Computed values

Crystal, Space group, Functional, Elastic shear modulus [GPa], Young's modulus E [GPa]
RuZn5, P-62m, r2SCAN meta-GGA, 39, 106
Ca2NdNbO6, Pc, r2SCAN meta-GGA, 68, 176
LaGaTe2, P2_1/m, r2SCAN meta-GGA, 31, 76
Ba5Bi3O, I4/mcm, r2SCAN meta-GGA, 19, 46
YAgAl2, R-3m, r2SCAN meta-GGA, 53, 134
SrSc4O6, Cmcm, r2SCAN meta-GGA, 86, 219
W3MoSe8, P-6m2, r²SCAN+rVV10, 37, 90
La3Ni2Si3, Cmcm, r2SCAN meta-GGA, 24, 65
CaAg2SnS4, I-42m, r²SCAN+rVV10, 8, 21
Cu4TeS3, Pmn21, r2SCAN meta-GGA, 17, 47
Sn5Se6, C2/m, r²SCAN+rVV10, 21, 55
18R-tin(IV) selenide, -, r²SCAN+rVV10, 20, 50